First-principles data

formula & method & remark & closest Au separation at the energetically most favourable adsorption site [Å] & adsorption height at the most stable site, measured from the clean surface's topmost atom [Å] & Bader charge at the most stable site [e] & adatom local spin magnetic moment, magnitude, by Hirshfeld analysis at the energetically most favorable site [Bohr magnetons] \\
\hline
one Al adatom on strained Au(111) (εxx = εyy = +3%) & r2SCAN+rVV10 & the adatom is metastable, as it's lower once it enters or rearranges the surface & 2.41 & 1.29 & 1.63 & 0.00 \\